Formula & Space group & Theory & Shear modulus μ [GPa] & E [GPa] \\
\hline
Li3Fe(BO3)2 & P21/c & r2SCAN+U & 54 & 137 \\